{"formula": "perovskite BaZrO3", "case": "(001) film at 0% biaxial strain, space group I4/mcm, pseudocubic axes a ≤ b, single domain at 0 K and fixed strain", "xc": "r²SCAN+rVV10 with PBEsol's Born charges and ε∞", "remark": "not checked against measurements; its symmetry isn't settled", "lowest principal static permittivity": 48.3, "middle principal static permittivity": 49.2, "highest principal static permittivity": 49.2}
{"formula": "non-crystalline In–Ga–Zn oxide with [In]:[Ga]:[Zn] = 1:1:4", "case": "Zn atom (bonded to 5 O; 2.49 Å from the defect) at interstitial H (charge +1; as a hydroxyl; nearest metals In at 2.5 Å, Zn at 2.5 Å, Zn at 2.5 Å, Zn at 2.7 Å and In at 2.8 Å)", "xc": "LAK on r²SCAN geometries", "remark": "such values missed their lab check; a learned potential made the glass; includes a lasting rearrangement of the glass", "quadrupole coupling C_Q of ⁶⁷Zn [MHz]": 17.8}
{"formula": "nitrogen substituting for sulfur in a free-standing 2H Janus WSSe single layer", "xc": "r²SCAN+rVV10", "remark": "not checked against measurements", "formation energy when neutral (from N2 gas and α-S) [eV]": 1.75}
{"formula": "amorphous Si3N4, surface groups: 4.3 NH2/nm² + 4.3 NH/nm²", "case": "reaction N-H* + MoO2Br2 → N-MoO2Br* + HBr at a full inhibitor layer of acetic acid (bound by AcOH + NH2* → C2H3O2* + NH3; 4.3 per nm²), 1.16 nm² surface unit cell, gas-phase pressure of 10 Pa", "xc": "transition-state theory on rev-vdW-DF2//r²SCAN+rVV10", "remark": "not checked against measurements; its edge-sharing tetrahedra may be unusually reactive; one patch of a glass that a learned potential made; the slab has a lower form; with estimated vibrations", "log10 of the net rate per site in s⁻¹, ignoring competing reactions (250 °C)": -7.1, "log10 of the net rate per site in s⁻¹, ignoring competing reactions (400 °C)": -5.6, "log10 of the net rate per site in s⁻¹, ignoring competing reactions (550 °C)": -4.7}